Compound  Symmetry  Method  Result
PdFeSc₂C  P4/mmm  r2SCAN  largest sphere-integrated spin magnetisation 1.90 μB
Sc₃Te  Pnma  r2SCAN  largest sphere-integrated spin magnetisation 0.22 μB; average spin splitting within 1 eV below the valence band maximum 0.028 eV; splitting between spin-up and spin-down bands averaged over the bottom 1 eV of empty states 0.026 eV; energy change from the most favourable altermagnetic order to the most favourable competing order 7.4 meV per magnetic atom
Sn₂VTi₈  Immm  r2SCAN  largest sphere-integrated spin magnetisation 1.27 μB
Rh₆CrSc  P4/mmm  r2SCAN  largest sphere-integrated spin magnetisation 2.64 μB